r2SCAN meta-GGA run on Ba2CaMn2Bi2O2 (space group I4/mmm) finished: largest atomic magnetic moment = 4.28 Bohr magnetons, spontaneous magnetization = 0.00 T, energy change from FM to the most stable non-FM ordering = -291 meV per magnetic atom
r2SCANh run on Mg3Cd2O5 (space group No. 12) finished: computed bandgap = 2.73 eV
DFT (PBE) run on TbRu2Si2 (space group No. 139) finished: bulk modulus B_0 = 151 GPa
r2SCAN meta-GGA run on Mn2Th3Ge2O4 (space group No. 139) finished: ΔE_f = -2.55 eV/atom